First-principles data

| Formula | Space group | System | Functional | Remark | Result |
|---|---|---|---|---|---|
| SiH₂ adsorbed on the Ni/Si-terminated NiSi(111) surface | - | - | rev-vdW-DF2 | this method missed its lab check | energy of formation from SiH₄(g) and H₂(g) -0.71 eV |
| (In, Nb)-codoped t-ZrO₂ (P42/nmc) with dopants on 12.5% and 12.5% of cation sites, respectively | - | fully relaxed, single Zr₂₄In₄Nb₄O₆₄ SQS | PBEsol | not checked against measurements | computed E_gap (counting any defect levels) 3.28 eV |
| random hcp Ru₀.₈₃₃Rh₀.₁₆₇ at half of a 1/3[11̄00] displacement on (0001) | - | no segregation | PBEsol on r²SCAN geometries | not checked against measurements | generalised stacking-fault energy (GSFE) 917 mJ/m² |
| beryllium telluride (BeTe) | F4̄3m | (110) antiphase boundary | HSE06 on r²SCAN geometries | not checked against measurements | planar fault energy 1918 mJ/m² |
| splitting of CCHCHCHCCHCHC* into co-products CCHCHCHC* and CHCHC* on the (111) face of rhodium | - | - | optB88-vdW//rev-vdW-DF2 | the same calculation in rev-vdW-DF2 missed its lab check | intrinsic activation energy of the surface step, from the adsorbed reactant 1.28 eV |
| Nb₂B₃ | Cmcm | r2SCAN-relaxed structure, c < a < b | HSE06 + Boltzmann transport with a constant mean free path | not checked against measurements | [ρ(B) − ρ(0)]/ρ(0) (orbital, B ⊥ J, mean of three axes, Bλ = 100 T nm) 2.0 %; [ρ(B) − ρ(0)]/ρ(0) (orbital, B ⊥ J, mean of three axes, Bλ = 1000 T nm) 49 %; orbital Δρ/ρ (B ∥ I, three-axis average, Bℓ = 100 T nm) 0.95 %; orbital Δρ/ρ (B ∥ I, three-axis average, Bℓ = 1000 T nm) 18 % |
| amorphous In-Ga-Zn oxide (In:Ga:Zn = 4:1:1) | - | Ga atom (bonded to 4 O at 1.81 to 1.89 Å), defect-free, quenched sample 2 | r²SCAN with semicore states | such values missed their lab check; a learned potential made the glass | ⁷¹Ga quadrupole coupling constant (C_Q) -13.6 MHz |
| silicon (Si) | - | arsenic–oxygen complex (As_Si–Oᵢ), charge state +1, Cs symmetry | RPBE at r²SCAN's lattice | - | mean bond length d_O–Si from the defect O to its 2 nearest Si atoms (64-atom host supercell, 1×1×1 k-mesh) 1.634 angstrom |
| gas-phase reaction Ru(CO)4(py) → Ru(CO)4 + pyridine | - | py: pyridine | PBE0-D3(BJ) | this method missed its lab check | ΔH_diss(298 K) of the bond 107.0 kJ mol⁻¹; reaction entropy at 298 K and 1 bar 160 J/(mol K) |
| pair of neutral N and Tc atoms in vacuum | - | collision: head-on, energy: CM frame, electronic state: lowest found | scalar-relativistic PBE0 | not checked against measurements | classical turning point at 1000 eV 0.4209 angstrom; classical turning point at 3000 eV 0.2736 angstrom |
| clean W(110) surface | - | inhibitor layer of butyl(dimethylamino)dimethylsilane (bound by SiMe2(nBu)(NMe2) → SiC8H20N* + ½ H2), A = 1.48 nm², θ = 0.7 molecules nm⁻² | r²SCAN+rVV10 | - | work function (WF) 3.78 eV |
| HN(CH₃)₂* dissociation to CH₃NHCH₂* + H* at the (0001) surface of ruthenium | - | - | rev-vdW-DF2 | this method missed its lab check | intrinsic activation energy of the surface step, from the adsorbed reactant 0.64 eV; transition-state energy referenced to the vapor-phase reactant -0.78 eV |
| gaseous [Al(SH)3]2 | - | - | PBE0-D3(BJ) | - | shortest Al-S bond length (center to ligand) 2.186 angstrom; maximum Al-S distance between the central atom and its ligands 2.372 angstrom; IAO atomic charge at the Al center 0.70 e; Bader partial charge on the Al centre 2.31 e; internuclear distance between the central atoms 3.108 angstrom |
| the first intermediate in the aqueous cleavage of the B-O bond of BF2-OSi(OH)3 (a cluster model of borosilicate glass) by water (helped by H3PO4) | - | 3 further explicit waters, etchant at 1 mol/L, associative path; at this point: adduct | ωB97M-V/SMD//B3LYP-D4 | - | Wiberg bond order (WBO) of the boron–oxygen bond to the leaving group 0.84; central B atomic charge (IAO) 1.04 e; leaving-oxygen IAO charge -0.91 e |
| initially bare Ge(100), with buckled dimers (p(2×2)), after adsorbing 12.5 Br per nm² | - | removal of one surface atom as GeBr4(g), 1.28 nm² cell | RPBE//r²SCAN+rVV10 | not checked against measurements; a rebuilt layer, which a real surface needn't reach; an upper bound | lowest-energy removal cost among the sites examined, any ligands taken off the surface -0.22 eV |
| gas-phase dissociation Co(acac) → Co + acac | - | acac: acetylacetonato | ωB97M-V//ωB97X-D3(BJ) | not checked against measurements | bond strength (BDE, 0 K) 3.90 eV |